Simulation summary

Q: What does r2SCAN+D3(BJ) give for C10H12Cl2AuN4O2 (space group P-1)?
A: The density is 2.532 g/cm³, the mean distance to the nearest neighbour is 1.271 Å, the lattice constant a is 3.800 Å, the lattice constant b is 7.451 Å, the lattice constant c is 11.47 Å and the mean distance from the Au site to its 2 nearest neighbours is 2.092 Å.

Task: estimate the DFT-PBEsol result for MnCo2Tl3 (space group P4/mmm).
Answer: volume 16.5 Å³/atom

Task: estimate the WC result for CaAg2Ge2 (space group I4/mmm) (+4.5% isotropic strain within the (001) plane).
Answer: density of states within about 0.2 eV of the Fermi level 0.314 states/eV per atom

Task: estimate the DFT-r2SCAN result for CsZnP (space group P-6m2) (-0.8% uniaxial strain along [1-100]).
Answer: energy relative to the unstrained cell 0.521 meV/atom and uniaxial stress, positive in tension -0.739 GPa

Q: What does DFT-PBEsol give for Er3GaO (space group Pm-3m)?
A: The energy of formation is -1.58 eV/atom.

Q: What does DFT (LDA) give for Co6Pt2SiGe3 (space group P3m1)?
A: The net moment is 0.00 μB/atom.

Q: What does vdW-DF-C09 give for Cd2GeO4 (space group I4/mmm)?
A: The lowest optical phonon at the zone centre (negative if imaginary) is -116.0 cm⁻¹.

Q: What does LDA+U give for C14H6Mn2O6 (space group P-1) (remark: doubtful)?
A: The mean electron mass is 5.92 m_e.

Q: What does DFT-r2SCAN give for Ta2Ni5Pd5 (space group Pmmm) (-3% uniaxial strain parallel to [010])?
A: The density of states within about 0.4 eV of the Fermi level is 0.737 states/eV per atom, the energy relative to the unstrained cell is 6.579 meV/atom and the uniaxial stress, positive in tension is -5.030 GPa.

Task: estimate the DFT-PBEsol result for Nb4Pd4Si3Ge (space group Pm) (-2.4% uniaxial strain along [010]).
Answer: theoretical band gap 0.00 eV

Q: What does HSE06+D3 give for C7H6N4Se3 (space group P-1)?
A: The volume is 13.5 Å³/atom.

Q: What does DFT-r2SCAN give for NiPt (space group Pmma) (pressure: 9 GPa)?
A: The net moment is 0.65 μB/atom.
In the lab, NiPt (disordered, Fm-3m) at ambient pressure shows a saturation moment per atom of 0.25 μB (disordered, vibrating sample magnetometer).